With r2SCAN+rVV10 with HSE06 band edges, we obtain for Fm-3m ZrO2(111) on P63/mmc K3Bi(0001) a valence band offset ΔE_v (positive if lower in K3Bi) of -4.73 eV and a conduction band offset ΔE_c (positive if lower in K3Bi) of 0.0932 eV. With r2SCAN+rVV10 with HSE06 band edges, we obtain for I-42m Cu2ZnGeSe4(101)/I-42d CuInSe2(101) a valence band offset ΔE_v (positive if lower in CuInSe2) of 0.270 eV and a conduction band offset ΔE_c (positive if lower in CuInSe2) of 0.324 eV. With r2SCAN+rVV10 with HSE06 band edges, we obtain for I4_1/amd YPO4(100)/C2/c Y2GeO5(20-1) a valence band offset ΔE_v (positive if lower in Y2GeO5) of -0.370 eV and a conduction band offset ΔE_c (positive if lower in Y2GeO5) of 1.64 eV. Calculations on Pmc21 AlGaN2(110) [wurtzite (10-10)] on Pnma SrIn2O4(001), fit 3 with r2SCAN+rVV10 with HSE06 band edges yield a valence band offset ΔE_v (positive if lower in SrIn2O4) of 1.01 eV and a conduction band offset ΔE_c (positive if lower in SrIn2O4) of 1.91 eV.